DFT results

Within hybrid DFT (HSE06), Zn3CdSTe3 (space group Cm) is found to have a polycrystalline longitudinal elastic wave velocity v_l of 3.877 km/s, a polycrystalline transverse sound velocity of 2.065 km/s and an elastic-constant Debye temperature T_D of 226.4 K.